Calculations on the (100) facet of PtGe2 [Pnnm] (14.4 Å thick layer) with rSCAN yield an electronic DOS in a window of about ±0.2 eV centered on the Fermi energy of 0.411 states/eV per atom.
With LDA, we obtain for Nb2Mn [P-3m1] an electronic DOS in a window of about ±0.2 eV centered on the Fermi energy of 0.782 states/eV per atom and a mean Fermi speed of 4.727 10⁵ m/s.
Calculations on the (11-20) facet of δ-WN (10.0 Å thick layer) with PBE yield an electronic DOS in a window of about ±0.2 eV centered on the Fermi energy of 0.454 states/eV per atom.
Calculations on the (10-10) facet of TiS [P6_3/mmc] (8.3 Å thick layer) with PBEsol yield an electronic DOS in a window of about ±0.2 eV centered on the Fermi energy of 1.134 states/eV per atom.
With PBE, we obtain for L12 FePd3 an electronic DOS in a window of about ±0.2 eV centered on the Fermi energy of 0.915 states/eV per atom, a mean Fermi speed of 2.941 10⁵ m/s, a spin polarisation near the Fermi level of -50.33 % and a largest local magnetic moment (spin contribution) of 3.292 μB. Experimentally, FePd3 (Pm-3m) has an ordered moment of 2.86 μB (Cu3Au type, for Fe).
Calculations on the (110) facet of vacancy-ordered double perovskite Cs2WCl6 (7.2 Å thick layer) with PBEsol yield an electronic DOS in a window of about ±0.2 eV centered on the Fermi energy of 1.482 states/eV per atom.
With PBEsol, we obtain for the (10-10) surface of Al2Cu [P-3m1] (10.0 Å film) an electronic DOS in a window of about ±0.2 eV centered on the Fermi energy of 0.355 states/eV per atom.
With PBE, we obtain for Hf2CrN3 [P-3m1] an electronic DOS in a window of about ±0.2 eV centered on the Fermi energy of 0.323 states/eV per atom, a spin polarisation near the Fermi level of -10.86 % and a largest local magnetic moment (spin contribution) of 2.015 μB.